Simulation summary

* elemental silicon-I, substitutional tellurium adjacent to substitutional boron (Te_Si–B_Si), energetically preferred configuration in each charge state: r2SCAN V_rel (q = 0) -4.5 Å3, dE_f/dε for biaxial strain in the (001) plane, tension positive, q = 0 34 meV/%, strain derivative of the defect formation energy for uniaxial stress along [110] (tensile strain positive), charge state 0, minimum over defect orientations 9 meV/%, rate of change of the formation energy with uniaxial-stress tensile strain along [110], q = 0, highest value over orientations 23 meV/%
* ferroelectric orthorhombic hafnium dioxide, vacant oxygen site adjacent to a vacant oxygen site (Va_O–Va_O), energetically preferred configuration in each charge state: r2SCAN (remark: the pair may not be bound; a doubtful electronic state; not checked against measurements) charge-state +2 relaxation volume, Fermi level pinned to the valence band edge -0.8 Å3, relaxation volume of the defect with charge +2, electron chemical potential at the CBM 2.8 Å3, dE_f/dε_∥ ((001) biaxial strain, tension positive, charge state +2, EF = E_VBM) -13 meV/%, strain coefficient of the formation energy for uniaxial stress along [100], tension positive, charge state q = +2, EF = VBM -12 meV/%
* rutile SnO2 in P42/mnm, F on O's site next to N on O's site, in its lowest form at each charge: HSE06 (remark: not checked against measurements) V_rel (q = 0) 3.6 Å3, dE_f/dε for biaxial strain in the (001) plane, tension positive, q = 0 -51 meV/%, slope of defect formation energy vs. axial tensile strain, uniaxial stress in the [100] direction, q = 0 -11 meV/%
* 4H-SiC in P63mc, Ge on Si's site, in its lowest form at each charge: HSE06 (remark: not checked against measurements) V_rel (q = 0) 3.0 Å3, dE_f/dε for biaxial strain in the (001) plane, tension positive, q = 0 -78 meV/%, slope of defect formation energy vs. axial tensile strain, uniaxial stress in the [100] direction, q = 0 -31 meV/%
* 2H-aluminium nitride, vacant nitrogen site adjacent to a boron substitutional on aluminum (Va_N–B_Al), energetically preferred configuration in each charge state: DD-r²SCAN (remark: not checked against measurements) charge-state -1 relaxation volume, Fermi level pinned to the valence band edge -2.8 Å3, relaxation volume of the defect with charge -1, electron chemical potential at the CBM -9.8 Å3, dE_f/dε_∥ ((001) biaxial strain, tension positive, charge state -1, EF = E_VBM) -98 meV/%, strain derivative of the defect formation energy for uniaxial stress along [100] (tensile strain positive), charge state -1, EF at the VBM, minimum over defect orientations -59 meV/%, maximum strain derivative of the defect formation energy over orientations, uniaxial tension along [100], charge state -1, Fermi level at the VBM -19 meV/%
* wurtzite ZnO in P63mc, F on O's site next to a vacancy of Zn, in its lowest form at each charge: HSE06 (remark: not checked against measurements) charge-state +1 relaxation volume, Fermi level pinned to the valence band edge 8.7 Å3, relaxation volume of the defect with charge +1, electron chemical potential at the CBM 11.3 Å3, dE_f/dε_∥ ((001) biaxial strain, tension positive, charge state +1, EF = E_VBM) -111 meV/%, strain derivative of the defect formation energy for uniaxial stress along [100] (tensile strain positive), charge state +1, EF at the VBM, minimum over defect orientations -34 meV/%, maximum strain derivative of the defect formation energy over orientations, uniaxial tension along [100], charge state +1, Fermi level at the VBM -26 meV/%
* C in Fd-3m, N on C's site next to a vacancy of C, in its lowest form at each charge: HSE06 charge-state -1 relaxation volume, Fermi level pinned to the valence band edge -0.1 Å3, relaxation volume of the defect with charge -1, electron chemical potential at the CBM -0.9 Å3, dE_f/dε_∥ ((001) biaxial strain, tension positive, charge state -1, EF = E_VBM) 3 meV/%, strain derivative of the defect formation energy for uniaxial stress along [110] (tensile strain positive), charge state -1, EF at the VBM, minimum over defect orientations -41 meV/%, maximum strain derivative of the defect formation energy over orientations, uniaxial tension along [110], charge state -1, Fermi level at the VBM 44 meV/%
* cubic zirconium trialuminide in Pm-3m, cubic, vacant zirconium site (Va_Zr): r2SCAN relaxation volume in a 216-site supercell -7.3 Å3, minimum distance between the vacant lattice site and Al 2.81 Å
* Rh in Fm-3m, Au on Rh's site: r2SCAN relaxation volume in a 216-site supercell 3.8 Å3, d_min(defect–Rh) 2.73 Å, Bader charge of the Au defect atom -0.27 e
* c-indium sesquioxide, osmium substitutional on indium (Os_In), energetically preferred configuration in each charge state: r2SCAN (remark: not checked against measurements) charge-state +2 relaxation volume, Fermi level pinned to the valence band edge -2.8 Å3, relaxation volume of the defect with charge +2, electron chemical potential at the CBM 8.0 Å3
* sapphire (aluminium oxide), interstitial hydrogen adjacent to a vacant aluminum site (H_i–Va_Al), energetically preferred configuration in each charge state: DD-r²SCAN (remark: not checked against measurements) charge-state -2 relaxation volume, Fermi level pinned to the valence band edge 4.2 Å3, relaxation volume of the defect with charge -2, electron chemical potential at the CBM -11.9 Å3, dE_f/dε_∥ ((001) biaxial strain, tension positive, charge state -2, EF = E_VBM) -241 meV/%, strain derivative of the defect formation energy for uniaxial stress along [100] (tensile strain positive), charge state -2, EF at the VBM, minimum over defect orientations -104 meV/%, maximum strain derivative of the defect formation energy over orientations, uniaxial tension along [100], charge state -2, Fermi level at the VBM -56 meV/%
* beta-trisilicon tetranitride in P6_3/m, hexagonal, magnesium substitutional on silicon (Mg_Si), energetically preferred configuration in each charge state: r2SCAN (remark: not checked against measurements) charge-state -1 relaxation volume, Fermi level pinned to the valence band edge 9.9 Å3, relaxation volume of the defect with charge -1, electron chemical potential at the CBM 7.6 Å3
* wurtzite gallium(III) nitride, phosphorus substitutional on nitrogen adjacent to a boron substitutional on gallium (P_N–B_Ga), energetically preferred configuration in each charge state: r2SCAN (remark: not checked against measurements) V_rel (q = 0) 1.5 Å3, dE_f/dε for biaxial strain in the (001) plane, tension positive, q = 0 -31 meV/%, strain derivative of the defect formation energy for uniaxial stress along [100] (tensile strain positive), charge state 0, minimum over defect orientations -27 meV/%, rate of change of the formation energy with uniaxial-stress tensile strain along [100], q = 0, highest value over orientations 22 meV/%
* C54 titanium disilicide, phosphorus substitutional on silicon (P_Si): RPBE (remark: not checked against measurements) defect relaxation volume -1.6 Å3, formation energy sensitivity to equibiaxial tensile strain in the (001) plane, ∂E_form/∂ε 12 meV/%, formation energy change per unit tensile strain under [100] uniaxial stress 6 meV/%
* baddeleyite (zirconium oxide), manganese substitutional on zirconium (Mn_Zr), energetically preferred configuration in each charge state: r2SCAN (remark: not checked against measurements) charge-state -2 relaxation volume, Fermi level pinned to the valence band edge 4.2 Å3, relaxation volume of the defect with charge -2, electron chemical potential at the CBM 4.0 Å3
* YSi in Cmcm, off-center Cl on Si's site: r2SCAN relaxation volume in a 192-site supercell 8.2 Å3, d_min(defect–Y) 2.52 Å, off-centre displacement of the Cl defect atom from its site 0.80 Å, Bader charge of the Cl defect atom -1.01 e
* L12 scandium trialuminide, silicon substitutional on aluminum (Si_Al): r2SCAN (remark: not checked against measurements) defect relaxation volume -3.7 Å3, lower bound over defect orientations of the formation energy change per unit tensile biaxial strain in the (001) plane 28 meV/%, max. slope of formation energy vs. (001) in-plane biaxial tensile strain across orientational variants of the defect 48 meV/%, lowest slope of formation energy vs. tensile strain among defect orientations, uniaxial stress along [100] 4 meV/%, strain derivative of the defect formation energy for uniaxial stress along [100] (tensile strain positive), maximum over defect orientations 20 meV/%
* zinc-blende boron nitride, interstitial ruthenium (Ru_i), most stable configuration on the diffusion path: PBEsol (remark: a rival form or path lies close; not checked against measurements) charge-state +1 relaxation volume, Fermi level pinned to the valence band edge 23.5 Å3, relaxation volume of the defect with charge +1, electron chemical potential at the CBM 24.0 Å3
* MnP-type NiSi in Pnma, Al on Si's site: PBEsol (remark: not checked against measurements) defect relaxation volume 1.6 Å3, formation energy sensitivity to equibiaxial tensile strain in the (001) plane, ∂E_form/∂ε -21 meV/%, formation energy change per unit tensile strain under [100] uniaxial stress -5 meV/%
* monoclinic hafnium zirconate in Pc, monoclinic, yttrium substitutional on hafnium (Y_Hf), ordered phase of the alloy, minimum-energy defect configuration at each q: DD-r²SCAN (remark: not checked against measurements) charge-state -1 relaxation volume, Fermi level pinned to the valence band edge 7.4 Å3, relaxation volume of the defect with charge -1, electron chemical potential at the CBM 5.2 Å3, dE_f/dε_∥ ((001) biaxial strain, tension positive, charge state -1, EF = E_VBM) -134 meV/%, strain coefficient of the formation energy for uniaxial stress along [100], tension positive, charge state q = -1, EF = VBM -15 meV/%
* zinc-blende SiGe, interstitial fluorine (F_i), ordered phase of the alloy, minimum-energy defect configuration at each q: DD-r²SCAN (remark: not checked against measurements) charge-state -1 relaxation volume, Fermi level pinned to the valence band edge 6.3 Å3, relaxation volume of the defect with charge -1, electron chemical potential at the CBM 9.0 Å3, dE_f/dε_∥ ((001) biaxial strain, tension positive, charge state -1, EF = E_VBM) -45 meV/%, strain derivative of the defect formation energy for uniaxial stress along [110] (tensile strain positive), charge state -1, EF at the VBM, minimum over defect orientations -31 meV/%, maximum strain derivative of the defect formation energy over orientations, uniaxial tension along [110], charge state -1, Fermi level at the VBM -12 meV/%
* monoclinic indium gallium zinc oxide in P2/m, monoclinic, interstitial beryllium (Be_i), cation-ordered structure, lowest-energy configuration along the migration path: PBEsol (remark: a rival form or path lies close; not checked against measurements) charge-state +2 relaxation volume, Fermi level pinned to the valence band edge 10.4 Å3, relaxation volume of the defect with charge +2, electron chemical potential at the CBM 17.1 Å3
* α-quartz SiO2 in P3221, interstitial Fe, in the lowest form on its migration path: PBEsol (remark: not checked against measurements) charge-state +2 relaxation volume, Fermi level pinned to the valence band edge 2.1 Å3, relaxation volume of the defect with charge +2, electron chemical potential at the CBM 27.1 Å3